DFT results

r²SCAN+rVV10 gives an unsupported 6-cation-layer HfO$_2$ (010) slab cleaved from the monoclinic P21/c phase (with 2 HF taken up on each face per 26 Å² cell) (remark: not checked against measurements; sensitive to the arrangement of H) a magnitude of the vacuum potential step across the slab of 0.00 eV and an ionization potential change ΔI compared with the bare slab (bulk valence band top to vacuum level, both faces averaged) of -0.72 eV.
transition-state theory on optB88-vdW//r²SCAN+rVV10 gives tricarbonyl(trimethylenemethane)ruthenium adsorbed on a full inhibitor layer of butylphosphonic acid (bound by BuPO3H2 → PC4H10O3* + ½ H2; 5.7 per nm²) on bare ruthenium(0001) (1.57 nm² cell, gas at 10 Pa) (remark: not checked against measurements; the reference layer relaxed to a lower form; with estimated vibrations) a log₁₀ of the equilibrium fractional surface coverage of the undissociated molecule at 250 °C, reactions excluded of -8.3.
r²SCAN+rVV10//rev-vdW-DF2 gives a Rh2 Si1(101) slab (Pnma, #62) (outer planes as cut: Rh/Rh/Si/Rh at depths of 0.0/0.8/1.2/1.4 Å, axes: 5.5 × 3.9 × 7.4 Å) (remark: not checked against measurements) a work function of 4.56 eV.
LAK on r²SCAN geometries predicts that an In atom (neighbours O at 2.04, 2.04, 2.12 and 2.13 Å; nearest metal Zn at 3.08 Å; 2.44 Å from the defect) at an O vacancy (charge +1; the missing O was bonded to 2 In, 1 Ga and 1 Zn; nearest metals Zn at 2.2 Å, In at 2.2 Å, In at 2.4 Å, Ga at 2.8 Å and Zn at 3.2 Å) in amorphous InGaZnO$_4$ (remark: a learned potential made the glass; it may ionize in a larger cell; this form is never the stable one in HSE06) has a spin-up minus spin-down s-electron count in the atomic PAW sphere of 0.010 electrons, a p-electron spin moment of the atom within its PAW sphere of 0.005 electrons and a n$_d$↑ − n$_d$↓ in the atom's PAW sphere of 0.005 electrons.